Simulation summary

According to r2SCAN-D4//ωB97X-D3(BJ), the gas-phase ion-pair formation e⁻ + WCl5(OiPr) → WCl4(OiPr)⁺ + Cl⁻ + e⁻ (remark: not checked against measurements) has a thermochemical threshold energy at 0 K of 6.62 eV.
According to ωB97M-V//ωB97X-D3(BJ), the gas-phase dissociative ionization e⁻ + Mn(MeCp)(CO)3 → Mn(CO)3⁺ + MeCp + 2 e⁻ (remark: the double hybrid and the other functionals disagree) has a thermochemical threshold energy at 0 K of 10.88 eV.
At the ωB97M-V//ωB97X-D3(BJ) level, the gas-phase dissociative electron attachment e⁻ + MeCpH → C6H7⁻ (SMILES [CH2]C1=CC=CC1) + H (parent molecule: 1-methylcyclopentadiene) (remark: not checked against measurements) shows a thermochemical threshold energy at 0 K of 2.93 eV.
At the r2SCAN-D4//ωB97X-D3(BJ) level, the CoF⁺ + O + 2e⁻ channel in electron ionization of gaseous CoOF (remark: not checked against measurements) shows a thermochemical threshold energy at 0 K of 13.81 eV.
According to PBE0-D3(BJ)//ωB97X-D3(BJ), the gas-phase ion-pair formation e⁻ + WCl(NH2) → W(NH2)⁺ + Cl⁻ + e⁻ (remark: not checked against measurements; a ground state's spin is unsure) has a thermochemical threshold energy at 0 K of 7.92 eV.
According to ωB97M-V//ωB97X-D3(BJ), the GaCl(NC₄H₈)⁺ + Cl + 2e⁻ channel in electron ionization of gaseous GaCl₂(NC₄H₈) (ligand: pyrrolidino) (remark: not checked against measurements) has a thermochemical threshold energy at 0 K of 11.39 eV.
According to B2GP-PLYP-D3(BJ)//ωB97X-D3(BJ), the gas-phase ion-pair formation e⁻ + InMe2(O2CH) → InMe(O2CH)⁺ + CH3⁻ + e⁻ (remark: not checked against measurements) has a thermochemical threshold energy at 0 K of 9.52 eV.
According to ωB97M-V//ωB97X-D3(BJ), the gas-phase dissociative electron attachment e⁻ + Hf(OiPr)2 → Hf(OiPr) + OiPr⁻ (remark: not checked against measurements) has a thermochemical threshold energy at 0 K of 3.50 eV.
According to B2GP-PLYP-D3(BJ)//ωB97X-D3(BJ), the electron-induced heterolytic cleavage NHBr → NBr⁺ + H⁻ in the gas phase (remark: not checked against measurements; spin-contaminated) has a thermochemical threshold energy at 0 K of 13.44 eV.
At the PBE0-D3(BJ)//ωB97X-D3(BJ) level, the gas-phase dissociative electron attachment e⁻ + HfCpBr → HfBr + Cp⁻ (remark: not checked against measurements; a ground state's spin is unsure) shows a thermochemical threshold energy at 0 K of 3.02 eV.
According to PBE0-D3(BJ)//ωB97X-D3(BJ), the RuCl⁺ + O + 2e⁻ channel in electron ionization of gaseous RuOCl (remark: not checked against measurements; a ground state's spin is unsure) has a thermochemical threshold energy at 0 K of 12.73 eV.
According to B2GP-PLYP-D3(BJ)//ωB97X-D3(BJ), the reaction SiClBr₂(g) + e⁻ → SiBr₂⁻(g) + Cl(g) (remark: not checked against measurements) has a thermochemical threshold energy at 0 K of 1.43 eV.
At the r2SCAN-D4//ωB97X-D3(BJ) level, the gas-phase dissociative ionization e⁻ + Ru(NMe2) → Ru + NMe2⁺ + 2 e⁻ (remark: not checked against measurements; an atom's spin-orbit lowering may be too small; a ground state's spin is unsure; the ion is taken intact, though it has a lower isomer) shows a thermochemical threshold energy at 0 K of 10.91 eV.
According to B2GP-PLYP-D3(BJ)//ωB97X-D3(BJ), the gas-phase dissociative electron attachment e⁻ + SiHCl3 → SiCl3 + H⁻ (remark: not checked against measurements) has a thermochemical threshold energy at 0 K of 3.30 eV.
At the CCSD(T)//ωB97X-D3(BJ) level, the gas-phase dissociative ionization e⁻ + TaO(OMe)2 → TaO(OMe) + OCH3⁺ (rearranged) + 2 e⁻ (remark: not checked against measurements) shows a thermochemical threshold energy at 0 K of 12.10 eV.
At the ωB97M-V//ωB97X-D3(BJ) level, the electron-induced heterolytic cleavage BHI → BH⁺ + I⁻ in the gas phase (remark: not checked against measurements) shows a thermochemical threshold energy at 0 K of 9.48 eV.